Computed values

1. (100)-oriented PdPtGeSi surface (Pmn2_1), 7.2 Å thick film: DFT (PBE) mean distance to the nearest neighbour 2.422 Å, distance between the film's outermost nuclei 5.535 Å, shortest distance between two atoms 2.346 Å
2. lanthanum platinum oxide (La2PtO4) (I4/mmm): DFT (PBEsol) volume 14.6 Å³ per atom